First-principles data

Calculations on Sr2Fe2OS2Cl2 in I4/mmm (+2% uniaxial strain along [001], other dimensions held) with r2SCAN+SOC yield an average DOS within approximately ±0.2 eV of the Fermi level of 0.321 states/eV per atom, a maximum atom-resolved spin moment of 3.577 μ_B and a maximum on-site orbital magnetic moment (absolute value) of 0.041 μ_B. Calculations on Co4ZrTaSi4 in Cmmm (+1.6% isotropic strain within the (001) plane) with HSE06 yield an average DOS within approximately ±0.2 eV of the Fermi level of 0.298 states/eV per atom, a strain energy per atom of 9.726 meV/atom and an average in-plane normal stress (+ tensile, − compressive) of 7.436 GPa. Calculations on Lu2In in P63/mmc with PBEsol+U yield an average DOS within approximately ±0.2 eV of the Fermi level of 1.139 states/eV per atom. Calculations on AlB2-type zirconium diboride in P6/mmm (shear strain of +4.5% between the [11-20] and [1-100] directions) with HSE06 yield an average DOS within approximately ±0.2 eV of the Fermi level of 0.082 states/eV per atom, a strain energy per atom of 18.06 meV/atom and a shearing stress of 12.66 GPa. Calculations on RuPd2NiGe2 in P-4m2 with HSE06 yield an average DOS within approximately ±0.2 eV of the Fermi level of 0.471 states/eV per atom. Calculations on TiNi2Ge in P63/mmc (in the ZrNi2Ge lattice) with PBEsol yield an average DOS within approximately ±0.2 eV of the Fermi level of 0.835 states/eV per atom. With HISS, we obtain for Cu3BiTe4 in C2/m an average DOS within approximately ±0.2 eV of the Fermi level of 0.289 states/eV per atom. With rMS-RPBEl, we obtain for Sn2Si3 in Imm2 (at a pressure of 1.5 GPa) an average DOS within approximately ±0.2 eV of the Fermi level of 0.056 states/eV per atom. Calculations on Pt4NiAu in P4/mmm with r2SCAN-L yield an average DOS within approximately ±0.2 eV of the Fermi level of 0.973 states/eV per atom, an electron spin polarization in an energy window around EF of -17.79 % and a maximum atom-resolved spin moment of 0.943 μ_B. Calculations on FeGa2Se4 in P-42m with optB88-vdW (remark: not the ground state) yield an average DOS within approximately ±0.2 eV of the Fermi level of 0.302 states/eV per atom, an electron spin polarization in an energy window around EF of -96.81 % and a maximum atom-resolved spin moment of 3.203 μ_B. With vdW-DF-cx, we obtain for ScAgCuIn in F-43m an average DOS within approximately ±0.2 eV of the Fermi level of 0.386 states/eV per atom and a Fermi velocity averaged over the Fermi surface of 5.981 10⁵ m/s. Calculations on SrMnAs in P4/nmm with LDA (remark: not the ground state) yield an average DOS within approximately ±0.2 eV of the Fermi level of 0.706 states/eV per atom, an electron spin polarization in an energy window around EF of -36.20 % and a maximum atom-resolved spin moment of 1.900 μ_B. With PBEsol, we obtain for Rh3AsP in I212121 ((100)-plane biaxial strain: +2.4%, cell clamped out of plane) an average DOS within approximately ±0.2 eV of the Fermi level of 0.537 states/eV per atom, a strain energy per atom of 24.67 meV/atom and an average in-plane normal stress (+ tensile, − compressive) of 10.75 GPa. With HSE06, we obtain for Sc2GaP in Cmcm (-0.5% isotropic strain within the (001) plane) an average DOS within approximately ±0.2 eV of the Fermi level of 0.364 states/eV per atom, a strain energy per atom of 0.619 meV/atom and an average in-plane normal stress (+ tensile, − compressive) of -0.954 GPa. Calculations on ScHfAl in P4/nmm with HSEsol+SOC yield an average DOS within approximately ±0.2 eV of the Fermi level of 0.679 states/eV per atom. Calculations on TiAuB in P-3m1 with mBEEF yield an average DOS within approximately ±0.2 eV of the Fermi level of 0.380 states/eV per atom. Calculations on ZrPtGe2 in P4/nmm with LDA (VWN) yield an average DOS within approximately ±0.2 eV of the Fermi level of 0.521 states/eV per atom. With BEEF-vdW, we obtain for BaRuCoAs2 in I-4m2 an average DOS within approximately ±0.2 eV of the Fermi level of 0.496 states/eV per atom. With r2SCAN, we obtain for TiPd2In in P4/mmm an average DOS within approximately ±0.2 eV of the Fermi level of 0.519 states/eV per atom, a Fermi velocity averaged over the Fermi surface of 3.725 10⁵ m/s, an unscreened plasma energy averaged over polarisation directions of 3.978 eV, a free-carrier plasma energy in the ab plane of 4.456 eV, a ħω_p,c of 2.785 eV and a (ρλ)_avg over directions of 16.93 10⁻¹⁶ Ω m². With HSE06, we obtain for RhCu2Al4 in I4/mmm an average DOS within approximately ±0.2 eV of the Fermi level of 0.230 states/eV per atom. With PBEsol+SOC, we obtain for VCo3Al2 in P4/mmm an average DOS within approximately ±0.2 eV of the Fermi level of 0.753 states/eV per atom, a maximum atom-resolved spin moment of 0.683 μ_B and a maximum on-site orbital magnetic moment (absolute value) of 0.020 μ_B. Calculations on TaMoAu2 in Pmmm (in the TaMoIr2 lattice) with PBEsol yield an average DOS within approximately ±0.2 eV of the Fermi level of 0.912 states/eV per atom, a Fermi velocity averaged over the Fermi surface of 3.756 10⁵ m/s, an unscreened plasma energy averaged over polarisation directions of 5.947 eV and a (ρλ)_avg over directions of 7.121 10⁻¹⁶ Ω m². Calculations on TiTaAl6 in P4/mmm with vdW-DF-C09 yield an average DOS within approximately ±0.2 eV of the Fermi level of 0.281 states/eV per atom. With r2SCAN, we obtain for AgAl4 in R-3m an average DOS within approximately ±0.2 eV of the Fermi level of 0.291 states/eV per atom, an unscreened plasma energy averaged over polarisation directions of 8.726 eV, a free-carrier plasma energy in the ab plane of 8.837 eV, a ħω_p,c of 8.500 eV, a (ρλ)_avg over directions of 8.423 10⁻¹⁶ Ω m² and a resistivity–mean free path product in the basal plane of 8.295 10⁻¹⁶ Ω m².